| formula | case | functional | remark | Rice-Wang ΔW_sep per solute, no solute migration to a better surface site after cleavage (< 0 embrittling) [eV] | change in work of separation per area, solute retained at the site exposed by cleavage [J/m^2] |
|---|---|---|---|---|---|
| grain-boundary Ru in fcc Cu, S11 (332)[1-10] symmetric tilt boundary | A = 1.20 nm² per solute | r²SCAN | only its sign was checked against measurements | 0.44 | 0.06 |